Computed values

Compound	Space group	Method	Lowest optical phonon at the zone centre (negative if imaginary) [cm⁻¹]
C2CrMoNbV	No. 99	r2SCAN	166.2